Calculated properties

NiRu (space group P4/mmm)
functional: PBE
density of states N(E) averaged over approximately EF ± 0.2 eV: 1.376 states/eV per atom
average electron speed at the Fermi level: 3.734 10⁵ m/s
orientationally averaged unscreened plasma frequency: 7.291 eV
intraband plasma frequency ωp (E ∥ ab): 7.490 eV
ħω_p,c: 6.875 eV
mean ρ0 × λ over crystal directions: 4.460 10⁻¹⁶ Ω m²

Cu2MgHfS4 (space group P-3m1)
functional: r2SCAN
density of states N(E) averaged over approximately EF ± 0.2 eV: 0.425 states/eV per atom

Au (space group Fm3̄m)
functional: r2SCAN
density of states N(E) averaged over approximately EF ± 0.2 eV: 0.271 states/eV per atom
average electron speed at the Fermi level: 14.21 10⁵ m/s
shear modulus (VRH average): 18.77 GPa
modulus of elasticity (Hill average): 54.13 GPa
C11: 170.5 GPa
C12: 148.2 GPa
lab value: shear modulus = 27 GPa (polycrystal, pure, annealed), Young's modulus = 78 GPa (isotropic), C11 = 196 GPa (single crystal), C12 = 157 GPa (single crystal, 298 K, adiabatic)

Ag₃Cd (space group Pnnm), +0.5% biaxial strain parallel to (100)
functional: PW91
density of states N(E) averaged over approximately EF ± 0.2 eV: 0.272 states/eV per atom

TiNbAlC (space group P-6m2), +1% uniaxial strain along [0001]
functional: r2SCAN
density of states N(E) averaged over approximately EF ± 0.2 eV: 0.328 states/eV per atom

As₂CdGa₂ (space group Cmmm)
functional: PBE+D3(BJ)
remark: doubtful
density of states N(E) averaged over approximately EF ± 0.2 eV: 0.405 states/eV per atom

In2S2Se (space group P-3m1)
functional: PBE+D3(BJ)
density of states N(E) averaged over approximately EF ± 0.2 eV: 0.351 states/eV per atom
C11: 65.98 GPa
C12: 26.99 GPa
C13: 14.20 GPa
C33: 37.58 GPa
C44: -2.27 GPa

BiSbTe₃ (space group Cm)
functional: LDA
remark: doubtful
density of states N(E) averaged over approximately EF ± 0.2 eV: 0.071 states/eV per atom

SrZn2N2 (space group P2/m), -0.8% uniaxial strain along [100]
functional: rev-vdW-DF2
density of states N(E) averaged over approximately EF ± 0.2 eV: 0.209 states/eV per atom
strain energy: 0.193 meV/atom
axial stress under uniaxial loading (tensile positive): -0.738 GPa

CPbSiSn (space group Pmm2), +2% uniaxial deformation along [010], cell otherwise fixed
functional: r2SCAN+rVV10
density of states N(E) averaged over approximately EF ± 0.2 eV: 0.254 states/eV per atom
average electron speed at the Fermi level: 9.263 10⁵ m/s

Mo₃W₂ (space group C2/m), under uniaxial strain of +1% in the [001] direction
functional: LDA
density of states N(E) averaged over approximately EF ± 0.2 eV: 0.582 states/eV per atom

Cu2AuAg (space group Pmm2), +1% biaxial strain in the (001) plane, other dimensions held
functional: PBEsol
remark: doubtful
density of states N(E) averaged over approximately EF ± 0.2 eV: 0.291 states/eV per atom

IrMoNi₅W (space group Amm2)
functional: PBEsol
density of states N(E) averaged over approximately EF ± 0.2 eV: 0.790 states/eV per atom

GeIr₄Si₃ (space group Pm)
functional: LAK
density of states N(E) averaged over approximately EF ± 0.2 eV: 0.440 states/eV per atom

Si₄TaTiZr₂ (space group Pmm2)
functional: PBE
density of states N(E) averaged over approximately EF ± 0.2 eV: 0.538 states/eV per atom

CoGeNiSi (space group P2₁), -1% biaxial strain parallel to (001)
functional: PBE
density of states N(E) averaged over approximately EF ± 0.2 eV: 0.434 states/eV per atom

Hf₂N₅Ti₂Zr (space group I4/mmm), +1.5% equibiaxial strain in (001), other strain components zero
functional: PBE
density of states N(E) averaged over approximately EF ± 0.2 eV: 0.419 states/eV per atom

Fe₂MnNi₃ (space group Pmmm), +0.75% biaxial strain parallel to (100)
functional: PBEsol
density of states N(E) averaged over approximately EF ± 0.2 eV: 1.083 states/eV per atom
spin polarisation in the vicinity of the Fermi level: 27.70 %
largest single-site spin moment (m_max): 2.435 Bohr magnetons
strain energy: 1.723 meV/atom
mean in-plane stress (negative in compression): 3.123 GPa

CoCu₂Pt (space group Pmmm), lattice parameters set to CoPtNi₂ values
functional: PBEsol
density of states N(E) averaged over approximately EF ± 0.2 eV: 1.092 states/eV per atom
average electron speed at the Fermi level: 2.647 10⁵ m/s
spin polarisation in the vicinity of the Fermi level: -67.57 %
largest single-site spin moment (m_max): 1.678 Bohr magnetons
orientationally averaged unscreened plasma frequency: 5.803 eV
mean ρ0 × λ over crystal directions: 7.214 10⁻¹⁶ Ω m²

Pt4Sn3Si3 (space group P-6m2)
functional: r2SCAN+rVV10
density of states N(E) averaged over approximately EF ± 0.2 eV: 0.310 states/eV per atom

WMo3 (space group P2/m)
functional: PBE
density of states N(E) averaged over approximately EF ± 0.2 eV: 0.567 states/eV per atom
average electron speed at the Fermi level: 7.190 10⁵ m/s

BiInPd₂ (space group Pmn2₁), lattice parameters set to Pd₂InSb values
functional: LDA
density of states N(E) averaged over approximately EF ± 0.2 eV: 0.308 states/eV per atom

TaTi₂W₃ (space group P3m1)
functional: PBEsol
density of states N(E) averaged over approximately EF ± 0.2 eV: 1.063 states/eV per atom

BaO₂RuS (space group P4/mmm)
functional: PBE
density of states N(E) averaged over approximately EF ± 0.2 eV: 0.625 states/eV per atom
spin polarisation in the vicinity of the Fermi level: 0.21 %

WNbAl6 (space group C2/m)
functional: PBEsol
density of states N(E) averaged over approximately EF ± 0.2 eV: 0.416 states/eV per atom

CoNiSi₄ (space group P4/mmm), -1% biaxial strain parallel to (001)
functional: PBE
density of states N(E) averaged over approximately EF ± 0.2 eV: 0.191 states/eV per atom

Ag₂Si₂Sr (space group I4/mmm), +3% equibiaxial strain in (001), other strain components zero
functional: PBE+D3
density of states N(E) averaged over approximately EF ± 0.2 eV: 0.309 states/eV per atom
strain energy: 15.86 meV/atom
mean in-plane stress (negative in compression): 3.978 GPa

IrAuCd4Al2 (space group R3m)
functional: r2SCAN
density of states N(E) averaged over approximately EF ± 0.2 eV: 0.335 states/eV per atom

perovskite CMgNi₃, -1.6% biaxial strain parallel to (001)
functional: PBE
density of states N(E) averaged over approximately EF ± 0.2 eV: 0.850 states/eV per atom

Se₂Ta, isolated sheet
functional: LDA
density of states N(E) averaged over approximately EF ± 0.2 eV: 0.795 states/eV per atom
average two-dimensional elastic modulus E2D: 92.01 N/m

CRe₂SiY (space group Cmcm)
functional: LDA
density of states N(E) averaged over approximately EF ± 0.2 eV: 0.431 states/eV per atom

N₂NbTa (space group P6̄m2)
functional: PBE
density of states N(E) averaged over approximately EF ± 0.2 eV: 0.070 states/eV per atom